DFT results

cubic PtGe2 (space group Fm-3m), (331) slab by DFT-r2SCAN -> work function 4.66 eV
tetragonal BaSrAg2O4 (space group P4/mmm), (001) slab by DFT-r2SCAN -> work function 1.60 eV
rhombohedral Sc7As5Te2 (space group R-3m), (01-18) slab by DFT-PBEsol -> work function 3.20 eV
Fe2CoGa (space group F-43m), (210) surface by DFT-r2SCAN -> work function 4.33 eV
orthorhombic Nb3W (space group Cmme), (113) slab by DFT-r2SCAN -> work function 4.50 eV
Sb4Te3 (space group R-3m), (0001) surface by r²SCAN+D4 -> work function 4.40 eV
orthorhombic Ga8Ge (space group Fmmm), (131) slab by DFT-r2SCAN -> work function 4.29 eV
orthorhombic NiP2 (space group Pbca), (100) slab, no spin by DFT-r2SCAN -> work function 5.15 eV
Zr5CoSb3 (space group P63/mcm), (21-30) surface, no spin by DFT-PBEsol -> work function 4.07 eV
orthorhombic HoScNi (space group Pnma), (012) slab, no spin by DFT-r2SCAN -> work function 3.21 eV
Heusler Co2FeGa, (210) slab by DFT-r2SCAN -> work function 4.28 eV
cubic NiGe2 (space group Fm-3m), (111) slab, no spin by DFT-r2SCAN -> work function 4.55 eV
Pd3Zn4 (space group Immm), (110) surface by DFT-r2SCAN -> work function 4.71 eV
Fe3Co4Ga (space group Im-3m), (211) surface by DFT-r2SCAN -> work function 4.37 eV
orthorhombic Sc2TiB5 (space group Cmcm), (131) slab by DFT-r2SCAN -> work function 3.83 eV
Mo3B4 (space group Immm), (101) surface by DFT-PBEsol -> work function 4.81 eV